Calculated properties

Formula; Case; Method; Remark; Segregation energy from an interstitial site in bulk WSi2 (negative if bound) (most stable site) [eV]
interstitial boron at the coincidence interface joining the (110) face of tetragonal WSi2 to the tantalum-terminated (0001) face of TaN in the WC structure; Γ = 1/0.71 atoms/nm², 4:9 interface supercell, twisted by 0.2°, TaN lattice strained 3.1% and 2.3%; r2SCAN meta-GGA; "not checked against measurements; an idealized interface, with no sites tried inside the TaN"; -2.45